Calculated properties

1. Sb8Te9 (R-3m), Sb 3d core level, reference: antimony, in space group 166: r²SCAN binding energy from the Fermi level 528.75 eV, binding energy shift 0.55 eV, initial state part of the shift 0.35 eV, screening part of the shift 0.20 eV
2. zinc-blende mercuric selenide, Se(3d) photoemission peak, reference: 2H-NbSe2, in space group 194: r²SCAN binding energy from the Fermi level 53.35 eV, binding energy shift 0.25 eV, initial state part of the shift 0.32 eV, screening part of the shift -0.07 eV